Formula, Space group, Method, Remark, Shortest distance from W to another atom [Å]
WTeO₆, "Fm3̄m, no. 225", PBEsol, doubtful, 1.889
TaW, "P2/m, no. 10", PBE, -, 2.710